Simulation summary

Ti5 Tl2 Zn1 (I4/mmm) by DFT-LDA (remark: doubtful: it includes the strain energy of another functional's geometry) => heat of formation -0.03 eV atom⁻¹
Hf2 Ir3 Ni3 (Pmmm) by MS-PBEl (remark: doubtful: it includes the strain energy of another functional's geometry) => heat of formation -0.65 eV atom⁻¹
γ-Nb4N3 by PET-MAD-S 1.6 (machine-learned potential) => heat of formation -1.15 eV atom⁻¹
Ag1 Al1 F6 (R-3) by SevenNet-l3i5 (machine-learned potential) => heat of formation -2.25 eV atom⁻¹
Cs2ScAgBr6 (Fm-3m) by HSE => heat of formation -1.74 eV atom⁻¹
C2 Ni1 Sc1 (Amm2) by GGA-PBEsol => heat of formation -0.37 eV atom⁻¹
Ga2 Mg2 Sn3 (P-1) by PET-MAD-S 1.6 (machine-learned potential) (remark: doubtful) => heat of formation 0.04 eV atom⁻¹
Ga2 La3 Rh2 Zn1 (Ima2) by PET-OMat-S (machine-learned potential) => heat of formation -0.62 eV atom⁻¹
Ga2 Ge1 Ir4 Si1 Sr4 (I4mm) by r2SCAN-L (remark: doubtful: it includes the strain energy of another functional's geometry) => heat of formation -0.64 eV atom⁻¹
S2 Si1 (P6322) by RPA@r2SCAN => heat of formation -0.55 eV atom⁻¹; vs lab value: S2 Si1 (Ibam): formation enthalpy = -250.6 kJ/mol, or -0.8658 eV/atom (298 K)
Ru3Ge (P63/mmc) by PET-OMat-S (machine-learned potential) => heat of formation 0.14 eV atom⁻¹
Fr4HgP2 (R-3m) by r2SCAN+SOC => heat of formation -0.45 eV atom⁻¹